Q: What does DFT (PBEsol) give for a Sn_Y center in β-Y2Si2O7 in C2/m (site fraction 1/6)?
A: The net spin magnetization integrated over the cell is 1 μB and the highest spin magnetic moment among all atomic sites is 0.236 μB.

Task: estimate the rev-vdW-DF2 result for a neutral H_i center in Sr2Rh3PdGe4 in P-4m2 (30-atom host supercell).
Answer: electronic density of states near the Fermi level (within about 0.4 eV) 0.601 states/eV per atom

Task: estimate the HSE06 hybrid DFT result for a neutral V_Sb center (site 3 of 7) in In4Ga4PSb7 in Pm (32-site supercell, all Δμ = 0 relative to the elemental phases) (remark: doubtful: it includes the strain energy of another functional's geometry).
Answer: defect formation enthalpy ΔH_f 2.58 eV

Q: What does r2SCAN meta-GGA give for a Bi_Se center in Sb2SeTe2 in Pnma (site fraction 1/8)?
A: The theoretical gap between the highest occupied and lowest unoccupied levels is 0.000 eV.